First-principles data

Si-Si bond breaking in SiF-Si by HF2⁻/NH4⁺ in water, corner site, ten-atom Si cage with H termination, (111)-face cluster model (reactants plus 3 explicit H2O, preformed etchant complex conc. 1 M, associative mechanism) was studied in r²SCAN-D4/SMD//B3LYP-D4 (remark: this method missed its lab check), where its Gibbs energy of activation at 25 °C taken as the largest increase from the reactants or any preceding minimum equals 88.0 kJ mol⁻¹ and its log10 of the Eyring rate constant per bond (s⁻¹) at 25 °C and 1 M preassociated etchant equals -2.6.
the aqueous cleavage of the Si-H bond of SiH2(CH3)-H (a cluster model of hydrogen-rich SiC or SiCO) by HF2⁻ (3 further explicit waters, etchant at 1 mol/L, associative path) was studied in ωB97M-V/C-PCM//B3LYP-D4 (remark: this method missed its lab check), where its Gibbs energy of activation at 25 °C taken as the largest increase from the reactants or any preceding minimum equals 79.2 kJ mol⁻¹ and its log10 of the pseudo-first-order Eyring rate constant per bond in s⁻¹ at 25 °C and 1 mol/L etchant equals -1.1.
Within PBE0-D3(BJ)/SMD//B3LYP-D4, Si–N bond cleavage in Si(NHSiH3)(NH2)2-NH2 (silicon nitride cluster model) via acid hydrolysis with aqueous H3O⁺ (microsolvated by 3 extra waters, 1 mol/L etchant, associative route) (remark: this method missed its lab check; ωB97M-V's Si-N barriers are far below those from measured etch rates) is found to have a Gibbs free energy barrier at 25 °C (largest rise from the reactants or any preceding minimum, including off-path minima) of 27.1 kJ mol⁻¹.
Within ωB97M-V/SMD//B3LYP-D4, the rupture of the silicon-silicon bond of SiH2-SiH2 by the aqueous HF2⁻ anion in the SiH2(SiH2)5 ring used to model amorphous silicon (microsolvated by 3 extra waters, 1 mol/L etchant, associative route) (remark: this method missed its lab check) is found to have a Gibbs energy of activation at 25 °C taken as the largest increase from the reactants or any preceding minimum of 101.8 kJ mol⁻¹, a log10 of the pseudo-first-order Eyring rate constant per bond in s⁻¹ at 25 °C and 1 mol/L etchant of -5.0 and a base-10 logarithm of the second-order rate constant per bond in L/(mol·s) from the Eyring equation at 25 °C and infinite dilution of -5.0.